Calculated properties

compound	symmetry	system	theory	remark	bulk modulus B0 [GPa]
PdAuIn4	P4/mmm	-	hybrid DFT (HSE06)	-	79
Na2ZrTeO6	R-3, no. 148	-	DFT (PBEsol)	-	137
CsLiHgTe2	I-4m2, no. 119	-	DFT (PBEsol)	-	21
Zn2SbTi3O8	R-3m, no. 166	fixed Zn2SbNi3O8 cell	DFT (PBEsol)	-	233
FePt3	R-3m, no. 166	-	DFT (r2SCAN)	-	240
Sc2S2Te	Immm, no. 71	-	rev-vdW-DF2	-	54
C2H6N10S2	P-1, no. 2	-	MACE-MPA-0+D3(BJ) (machine-learned potential)	-	24
Pd2AsTe	P-6m2	-	DFT (r2SCAN)	-	117
HfCo4Ge3	I4/mmm, no. 139	-	DFT (r2SCAN)	doubtful: it relaxed to a cell whose proportions differ from the given one's by over 8%	178
CaAgAuSiTe3Se	P1, no. 1	-	PET-OMat-S (machine-learned potential)	-	16
RbAgHgS2	I-4m2	-	PET-OMAD-S (machine-learned potential)	-	29
Ta4CdC2As	P-6m2, no. 187	-	SevenNet-0 (machine-learned potential)	-	176